{"compound": "gas-phase silyl group transfer between ZrCl₄ and Si₂Cl₆ producing Zr(SiCl₃)Cl₃ and SiCl₄", "method": "ωB97X-D3(BJ)", "Zr–Cl bond distance (reacting bond, first reactant) [Å]": 2.31, "first-reactant Mayer bond order for the Zr–Cl bond that undergoes reaction": 1.12, "Hirshfeld charge q_Zr in reactant 1 [e]": 0.63, "silicon-silicon internuclear separation in the reacting bond of the second reactant [Å]": 2.31, "Mayer bond order of the reactive silicon–silicon bond in reactant 2": 0.90, "Si Hirshfeld charge (reaction site, second reactant) [e]": 0.24}
{"compound": "the transition state of the gas-phase protolysis ZrCl4 + HN(CH3)2 → Zr(N(CH3)2)Cl3 + HCl", "system": "singlet path", "method": "ωB97X-D3(BJ)", "r_Zr–Cl (breaking bond) [Å]": 3.06, "Zr-Cl Mayer bond order (breaking bond)": 0.26, "r_H–N (breaking bond) [Å]": 1.93, "H-N Mayer bond order (breaking bond)": 0.05, "bond-forming Zr···N distance [Å]": 2.01, "MBO(Zr···N) for the bond being formed": 0.97}